Computed values

Task: estimate the HSE06 result for a free-standing 2D crystal of TiS2I2.
Answer: electron affinity (EA) 4.66 eV

Q: What does PBEsol+D3(BJ) give for the (11-20) surface of GaAl2As3 (P3m1) (6.0 Å film)?
A: The electron affinity (EA) is 4.98 eV.

Task: estimate the r2SCAN result for YHOSe (100) (P21/m, monoclinic) (10.3 Å thin film).
Answer: electron affinity (EA) 2.80 eV

Task: estimate the mBEEF result for InAl3As3Sb (010) (Cm, monoclinic) (4.2 Å thin film).
Answer: electron affinity (EA) 3.75 eV

Q: What does HSE03 give for NiGeO3 (11-20) (R-3, rhombohedral) (4.9 Å thin film)?
A: The electron affinity (EA) is 4.77 eV.

Q: What does HSE06 give for a (010)-oriented film of silver aluminum telluride (approximately 9 Å thick, {110} in cubic notation) (remark: doubtful: this k-mesh is coarse for a metal)?
A: The electron affinity (EA) is 3.95 eV.

Q: What does PBEsol give for Na3Sr3Sb2Bi (10-10) (P-62m, hexagonal) (14.2 Å thin film)?
A: The electron affinity (EA) is 2.42 eV.

Task: estimate the vdW-DF-cx result for HfWO4 (100) (P4/nmm, tetragonal) (3.5 Å thin film) (remark: doubtful: the cells may differ in a second way, such as a distortion that only some of them made, so their differences needn't come from the stated change).
Answer: electron affinity (EA) 3.51 eV

Task: estimate the r2SCAN result for the (100) surface of Na5BrI4 (I4/mmm) (9.0 Å film).
Answer: electron affinity (EA) 1.97 eV

Q: What does r2SCAN give for a free-standing 2D crystal of ThOHCl (R-3m, rhombohedral) (layer number N = 1)?
A: The electron affinity (EA) is 3.79 eV.

Q: What does rev-vdW-DF2 give for Pd2TeSe2S (100) (P21, monoclinic) (6.1 Å thin film)?
A: The electron affinity (EA) is 4.21 eV.

Q: What does HSE06 give for KGaPo2 (101) (I4/mcm, tetragonal) (5.5 Å thin film)?
A: The electron affinity (EA) is 2.56 eV.

Task: estimate the r2SCAN result for the (010) surface of FeNb2O6 (C2/m) (5.6 Å film).
Answer: electron affinity (EA) 3.13 eV

Q: What does r2SCAN+D3(BJ)-ATM give for Ra2AsI (11-20) (R-3m, rhombohedral) (7.4 Å thin film)?
A: The electron affinity (EA) is 2.30 eV.

Task: estimate the PBEsol result for thallium hexafluorogermanate (11-20) (P-3m1, trigonal) (11.6 Å thin film).
Answer: electron affinity (EA) 3.04 eV

Q: What does r2SCAN+D3(BJ) give for a sheet of Hf3S2SeTe3 (P31m) (3 layers)?
A: The electron affinity (EA) is 4.71 eV.